Simulation summary

F-terminated α-quartz SiO2(0001) (9.7 F/nm²), etch step (*O)SiF3 + H(g) → *O• + SiHF3(g) (H• breaking the last Si-O back bond, from the Si side; once the site has reacted with 1 HF), simulation box with 1.44 nm² in-plane area / r2SCAN+rVV10 (remark: this method missed its lab check on barriers; a lower path may exist; semilocal DFT tends to lower or remove radicals' barriers) / energy barrier from the adsorbed reactants to the transition state 2.08 eV / saddle-point energy relative to the separated-reactant asymptote 2.04 eV / reverse barrier height measured from the adsorbed product state 0.44 eV / overall energy barrier (largest increase from any state to a subsequent one, including desorption) 2.13 eV
otherwise H-covered Ge(001)-2×1, reaction Br* + H* → HBr(g) (recombinative desorption) at neighbouring atoms of two dimers in one row (Ge-Br and Sn-H), 2.56 nm² cell / HSE06-D3(BJ)//r2SCAN+rVV10 with a ωB97M-V cluster correction (remark: r2SCAN+rVV10 missed its lab check on barriers; the saddle may be that of another motion) / energy barrier 1.84 eV / activation energy of the reverse reaction starting from the adsorbed products 0.01 eV / overall energy barrier including desorption (largest rise from any state to a later one) 2.26 eV
beta-Si3N4 (0001) surface, 6.0 NH2/nm² + 6.0 NH/nm², reaction N-H* + Co(iPr-amd)2 → N-Co(iPr-amd)* + HiPr-amd (first ligand exchange; iPr-amd = N,N'-diisopropylacetamidinato), slab model with a 1.50 nm² lateral cell / RPBE//r2SCAN+rVV10 (remark: r2SCAN+rVV10 missed its lab check on barriers; a higher saddle may lie on the way) / activation barrier from the adsorbed state 2.12 eV / activation energy of the reverse reaction starting from the adsorbed products 0.26 eV / overall energy barrier including desorption (largest rise from any state to a later one) 2.69 eV
Ge(111) with a full layer of H, one on each top Ge atom, etch step (*Ge)3Ge(CH3) + HF(g) → (*Ge)2GeF(CH3) + *GeH (HF breaking the Ge-Ge back bond), periodic surface cell, 1.25 nm² in area / r2SCAN+rVV10 (remark: this method missed its lab check on barriers) / intrinsic activation energy (relative to the adsorbed reactant) 2.01 eV / saddle-point energy relative to the separated reactants 1.84 eV / Ea,rev 1.32 eV
Si(100)-(2×1), with one OH and one H on each dimer, and every OH on the same side of the row, reaction O-H* + O-SiH3* → (O)2SiH2* + H2 (later ligand exchange; following O-H* + SiH3(NiPr2) → O-SiH3* + HNiPr2; the grafted Si is bonded to one O of the surface), 1.18 nm² cell / HSE06-D3(BJ)//r2SCAN+rVV10 with a ωB97M-V cluster correction (remark: r2SCAN+rVV10 missed its lab check on barriers; may be largely strain) / energy barrier 1.76 eV / Ea,rev (from adsorbed products) 2.39 eV
otherwise clean InAs(001)-β2(2×4) surface, reaction PH3(g) + Cl* → PH2* + HCl(g) (exchange with a surface group; the molecule's H atom bonds to the surface group's Cl atom, and the rest of the molecule stays on the surface) at a surface In atom at the trench's edge, H on an adjacent As, 2.96 nm² surface cell / r2SCAN+rVV10 (remark: not checked against measurements; the saddle may be that of another motion) / activation barrier from the adsorbed state 1.33 eV / ΔETS with reactants at infinite separation as reference 0.50 eV / activation energy of the reverse reaction starting from the adsorbed products 0.00 eV / overall energy barrier including desorption (largest rise from any state to a later one) 1.94 eV
hydroxylated anatase TiO2(001) with 4.7×10¹⁴ cm⁻² terminal OH groups, reaction O-Ti(OEt)3* + H2O → O-Ti(OH)(OEt)2* + EtOH (co-reactant's ligand exchange; following O-H* + Ti(OEt)4 → O-Ti(OEt)3* + EtOH; the grafted Ti is bonded to one O and one OH of the surface), slab model with a 1.28 nm² lateral cell / RPBE//r2SCAN+rVV10 (remark: r2SCAN+rVV10 missed its lab check on barriers) / activation barrier from the adsorbed state 0.46 eV / ΔETS with reactants at infinite separation as reference 0.68 eV / activation energy of the reverse reaction starting from the adsorbed products 0.94 eV / overall energy barrier including desorption (largest rise from any state to a later one) 0.68 eV
bare (111)-oriented bixbyite In2O3 surface, etch step *OH + *OH → *O + H2O(g) (H2O forming from OH and a neighbouring OH; once the site has reacted with 2 HF), simulation box with 1.78 nm² in-plane area / RPBE//r2SCAN+rVV10 (remark: not checked against measurements; the initial surface may have a lower form) / activation energy Ea 1.38 eV
Si0.5Ge0.5(100)-(2×1), with one H on each dimer atom, etch step (*Ge)GeH3 → *GeH + GeH2(g) (GeH2 leaving; once the site has reacted with 2 H2), 1.22 nm² cell / rev-vdW-DF2//r2SCAN+rVV10 (remark: r2SCAN+rVV10 missed its lab check on barriers; a lower path may exist; one random arrangement of the alloy; the products lie above the transition state; the saddle covers only part of the step) / activation energy Ea 1.28 eV / overall energy barrier (largest increase from any state to a subsequent one, including desorption) 2.00 eV
hydroxylated α-Al2O3(0001) with 15.3 bridging OH per nm², reaction O-H* + InMe2(dmp) → O-InMe(dmp)* + CH4 (first ligand exchange; dmp = 3-dimethylaminopropyl), simulation box cross-sectional area: 1.37 nm2 / RPBE//r2SCAN+rVV10 (remark: r2SCAN+rVV10 missed its lab check on barriers) / activation barrier, largest rise from a minimum to a saddle 1.46 eV / saddle-point energy relative to the reactant asymptote 1.87 eV / Ea,rev (from adsorbed products) 1.71 eV / overall energy barrier including desorption (largest rise from any state to a subsequent one) 1.87 eV
clean InP(110) surface, reaction Bi(CH3)3(g) → Bi(CH3)2* + CH3* (dissociative adsorption; Bi(CH3)2 goes to the P atom and CH3 to the In atom) at two bonded surface atoms (bare In and bare P), simulation box cross-sectional area: 1.47 nm2 / HSE06-D3(BJ)//r2SCAN+rVV10 (remark: r2SCAN+rVV10 missed its lab check on barriers) / Ea (from the adsorbed state) 1.39 eV / saddle-point energy relative to the reactant asymptote 0.23 eV / reverse barrier height 2.00 eV
GaF3(01-12) + 1 GaF3 unit, ligand transfer F* + Si(CH3)4 → CH3* + SiF(CH3)3, which hands CH3 to the added Ga atom (originally bonded to 6 F), periodic surface cell, 2.01 nm² in area / ωB97M-V//r2SCAN+rVV10 (remark: r2SCAN+rVV10 missed its lab check on barriers; a higher saddle may lie on the way; a surface atom is also pulled from its site; the barrier may be largely the molecule's release from another site; the saddle covers only part of the step; the saddle may be that of another motion) / intrinsic activation energy (relative to the adsorbed reactant) 1.30 eV / saddle-point energy relative to the separated reactants 0.35 eV / Ea,rev (from the adsorbed products) 2.54 eV
(111)A-oriented GaAs with a clean 2×2 surface, reaction AsH2C(CH3)3(g) → AsHC(CH3)3* + H* (dissociative adsorption; AsHC(CH3)3 goes to the Ga atom and H to the As atom) at two bonded surface atoms (bare Ga and bare As), slab model with a 1.66 nm² lateral cell / RPBE//r2SCAN+rVV10 (remark: r2SCAN+rVV10 missed its lab check on barriers) / activation barrier from the adsorbed state 1.20 eV / ΔETS with reactants at infinite separation as reference 1.24 eV / reverse reaction barrier 0.98 eV / overall energy barrier (largest rise from any state to a later one) 1.24 eV
bare Co(0001), reaction AlMe2* → AlMe* + Me* (further dissociation; following AlMe3 → AlMe2* + Me*; the grafted Al is bonded to three Co of the surface), 0.84 nm² cell / r2SCAN+rVV10 (remark: not checked against measurements) / Ea (relative to the path's starting point) 0.09 eV / reverse reaction barrier 0.51 eV
Ga2O3 glass, reaction Ga-O + NH3 → Ga-NH2 + H-O of one molecule with one Ga-O bond, at one 1.79 Å bond selected for low transition-state and product energies, attacked Ga coordinated by 4 O, leaving O by 2 Ga, Ga–O–Ga angle 103° / rev-vdW-DF2 on r2SCAN+rVV10 geometries (remark: barely checked against measurements; a learned potential made the glass; other bonds change too; probably about 0.2 eV too low, to judge by coupled cluster on molecules; the search is unsure in glasses with a metal; the attacked bond doesn't fully break) / barrier to reaction from the molecule's energetically most favourable state beside the bond 0.91 eV
hydroxylated rutile SnO2(110) with 4.7 terminal OH and 4.7 μ-OH per nm², reaction O-H* + ZnEt2 → O-ZnEt* + C2H6 (first ligand exchange), slab model with a 1.29 nm² lateral cell / HSE06-D3(BJ)//r2SCAN+rVV10 (remark: r2SCAN+rVV10 missed its lab check on barriers; charge probably enters the slab's conduction band, so it's sensitive to the k-mesh and method; its electronic state is in doubt; sensitive to the slab's thickness; the path was followed in a higher electronic state; the surface has already gained unpaired spins) / activation barrier from the adsorbed state 0.36 eV